DFT results

Crystal, Symmetry, Theory, Remark, Result, experiment
KAgSe, P6₃/mmc, HSEsol, -, calculated minimum direct band gap 0.98 eV; ρ 4.69 g/cm3; E_hull (compound itself excluded from the hull) -26 meV atom⁻¹, "KAgSe (PbFCl type, P4/nmm): density = 4.84 g/cm³ (X-ray density, X-ray diffraction)"
CaO, Pm3̄m, r2SCAN0, -, calculated minimum direct band gap 5.93 eV; ρ 3.86 g/cm3; E_hull (compound itself excluded from the hull) 486 meV atom⁻¹, "CaO (Fm-3m): density = 3.4 g/cm³ (298 K); CaO (NaCl structure, Fm-3m): smallest direct gap = 6.88 eV (2 K, at X)"
Li2MgCl4, Imma, HSE06, -, calculated minimum direct band gap 6.88 eV, -
CH₄O₃Se, P1̄, r2SCAN+rVV10, -, calculated minimum direct band gap 5.33 eV, -
Rb2NaHoF6, I4/m, HSE06, 4f levels left out, calculated minimum direct band gap 9.02 eV, -
CuCl₂, I4̄2d, r2SCAN+rVV10, -, calculated minimum direct band gap 0.83 eV, -
K6O2(O2), C2/m, HSE06, -, calculated minimum direct band gap 3.54 eV, -
K₂BaPt₂Te₄, Immm, HSE06, -, calculated minimum direct band gap 1.45 eV, -
RbPbLuF₆, Pc, PBE, -, calculated minimum direct band gap 4.23 eV, -
LaVS₃, Pnma, r2SCAN+rVV10, -, calculated minimum direct band gap 0.43 eV, -
CsSrBi, P4/nmm, HSE06, -, calculated minimum direct band gap 1.40 eV, -
Ba4InSbTe4, P3m1, r2SCAN+rVV10, -, calculated minimum direct band gap 0.53 eV, -